First-principles data

La7 O12 Y1 (space group Pm), (001) biaxial strain, ε∥ = +1.6%, ε⊥ = 0 / PBEsol / strain-induced change in total energy: 5.712 meV per atom / ⟨σ∥⟩ (tension positive): 3.782 GPa
As1 Ga6 N2 P3 (space group P3m1), [1-100], [0001] shear strain component = +4.5% / optPBE-vdW / strain-induced change in total energy: 4.942 meV per atom / tangential stress: 1.883 GPa
Bi9 Cd4 Sr9 (space group Pbam), biaxially strained by -1% in the (010) plane / MACE-MPA-0 (machine-learned potential) / strain-induced change in total energy: 1.210 meV per atom / ⟨σ∥⟩ (tension positive): -0.559 GPa
Hg4 Mg1 S2 Se3 (space group R3m), biaxially strained by -2.25% in the (0001) plane / SevenNet-0 (machine-learned potential) / strain-induced change in total energy: 6.238 meV per atom / ⟨σ∥⟩ (tension positive): -1.553 GPa
Be1 Hg4 Te5 (space group I-4), biaxially strained by +1.6% in the (001) plane / optPBE-vdW / strain-induced change in total energy: 1.883 meV per atom / ⟨σ∥⟩ (tension positive): 0.560 GPa
alpha-selenium dioxide, -2.4% strain applied along the [100] axis / PET-OMat-S+D3(BJ) (machine-learned potential) / strain-induced change in total energy: 0.367 meV per atom / uniaxial stress (+ tensile, − compressive): -0.417 GPa
keatite (silica) (space group P4_32_12), -4.5% strain applied along the [110] axis / Vashishta (force field) / strain-induced change in total energy: 3.796 meV per atom / uniaxial stress (+ tensile, − compressive): -1.888 GPa
Ta5Rh (space group Cmmm), +2% uniaxial strain along [100] / PET-OMAD-S (machine-learned potential) / strain-induced change in total energy: 2.497 meV per atom / uniaxial stress (+ tensile, − compressive): 2.357 GPa
Au1 Ga3 Zr2 (space group R-3m), biaxially strained by +2.4% in the (11-20) plane / r²SCAN (remark: doubtful) / strain-induced change in total energy: 15.39 meV per atom
C7H8N4Te (space group P2_1), biaxially strained by -3% in the (010) plane / MACE-MPA-0+D3(BJ) (machine-learned potential) / strain-induced change in total energy: 1.640 meV per atom / ⟨σ∥⟩ (tension positive): -0.432 GPa
MgTe (magnesium telluride) (space group F-43m), biaxially strained by +0.5% in the (110) plane / PET-MAD-S 1.6 (machine-learned potential) / strain-induced change in total energy: 0.340 meV per atom / ⟨σ∥⟩ (tension positive): 0.303 GPa
Al3 Ga1 In1 P5 (space group R3m), biaxially strained by +3.6% in the (0001) plane / PET-MAD-S 1.6 (machine-learned potential) / strain-induced change in total energy: 27.72 meV per atom / ⟨σ∥⟩ (tension positive): 5.475 GPa
Au1 Co1 O2 (space group P6_3/mmc), -2.25% [0001] uniaxial strain, lateral dimensions fixed / MS-PBEl / strain-induced change in total energy: 8.609 meV per atom / uniaxial stress (+ tensile, − compressive): -10.91 GPa
Al4 Ba1 Pb1 S8 (space group P422), biaxially strained by -1.5% in the (100) plane / MACE-MPA-0 (machine-learned potential) / strain-induced change in total energy: 2.989 meV per atom / ⟨σ∥⟩ (tension positive): -1.306 GPa
B3 zinc oxide, [110], [001] shear strain component = +3.38% / PET-MAD-S 1.6 (machine-learned potential) / strain-induced change in total energy: 2.975 meV per atom / tangential stress: 2.333 GPa
Ag1 Au8 (space group I4/mmm), +0.5% strain applied along the [110] axis / r²SCAN (remark: doubtful: the k-mesh, or the interpolation on it, may be too coarse) / strain-induced change in total energy: 0.191 meV per atom / uniaxial stress (+ tensile, − compressive): 0.685 GPa
MnGaGe (space group P4/nmm), +2.4% biaxial strain in the (001) plane / rSCAN (remark: doubtful) / strain-induced change in total energy: -0.325 meV per atom / ⟨σ∥⟩ (tension positive): 0.424 GPa
Ti4CoCu3 (space group I4mm), -1.6% biaxial strain in the (001) plane / EAM (force field) / strain-induced change in total energy: 1.554 meV per atom / ⟨σ∥⟩ (tension positive): -1.028 GPa
ordered Si0.2Ge0.8 (space group R-3m), biaxially strained by +2% in the (11-20) plane / MACE-MPA-0 (machine-learned potential) / strain-induced change in total energy: 8.741 meV per atom / ⟨σ∥⟩ (tension positive): 2.982 GPa
CaCu2O3 (space group Pmmn), +3% uniaxial strain along [100], other dimensions held / PET-OMAD-S (machine-learned potential) / strain-induced change in total energy: 6.841 meV per atom / uniaxial stress (+ tensile, − compressive): 5.679 GPa
Hg1 Pb3 Se2 Te2 (space group Cmmm), biaxially strained by +1.2% in the (010) plane / r²SCAN (remark: doubtful) / strain-induced change in total energy: 3.494 meV per atom
As2 Bi1 Cd4 K4 Sb1 (space group I4mm), (110) biaxial strain, ε∥ = -3.6%, ε⊥ = 0 / AM05 / strain-induced change in total energy: 16.52 meV per atom / ⟨σ∥⟩ (tension positive): -2.755 GPa
MAX-phase Zr2InN, -0.5% strain applied along the [0001] axis / CHGNet 0.3.0 (machine-learned potential) / strain-induced change in total energy: 0.099 meV per atom / uniaxial stress (+ tensile, − compressive): -0.378 GPa
Ge3 Ir1 Sr1 (space group I4mm), -0.75% strain applied along the [110] axis / MACE-MPA-0 (machine-learned potential) / strain-induced change in total energy: 0.292 meV per atom / uniaxial stress (+ tensile, − compressive): -0.603 GPa
cubic mercury telluride (space group F-43m), (110) biaxial strain, ε∥ = -3%, ε⊥ = 0 / LDA / strain-induced change in total energy: 22.01 meV per atom / ⟨σ∥⟩ (tension positive): -3.694 GPa
Co6 Fe1 Pt7 (space group C2/m), biaxially strained by +1% in the (001) plane / EAM (force field) / strain-induced change in total energy: 2.141 meV per atom / ⟨σ∥⟩ (tension positive): 2.643 GPa
beta1-Cu3Al (space group Fm-3m), +1% strain applied along the [111] axis / CHGNet 0.3.0 (machine-learned potential) / strain-induced change in total energy: 0.562 meV per atom / uniaxial stress (+ tensile, − compressive): 1.482 GPa
Al4 Rh2 Ru1 (space group R3m), (0001) biaxial strain, ε∥ = +2%, ε⊥ = 0 / HISS / strain-induced change in total energy: 11.94 meV per atom / ⟨σ∥⟩ (tension positive): 6.252 GPa
Co4Pd3Ni3 (space group P3m1), +1% uniaxial strain along [11-20] / SevenNet-l3i5 (machine-learned potential) / strain-induced change in total energy: 0.691 meV per atom / uniaxial stress (+ tensile, − compressive): 1.724 GPa
Co1 Fe3 Ni7 Pt1 (space group Pmmm), biaxially strained by +1% in the (001) plane / EAM (force field) / strain-induced change in total energy: 0.856 meV per atom / ⟨σ∥⟩ (tension positive): 1.173 GPa
B20 CoSi (space group P213), +3% biaxial strain in the (110) plane / PBEsol / strain-induced change in total energy: 24.53 meV per atom / ⟨σ∥⟩ (tension positive): 11.87 GPa
Mo1 Pt1 Rh2 (space group Pmm2), +1.5% strain applied along the [010] axis / MACE-MPA-0 (machine-learned potential) / strain-induced change in total energy: 3.459 meV per atom / uniaxial stress (+ tensile, − compressive): 5.002 GPa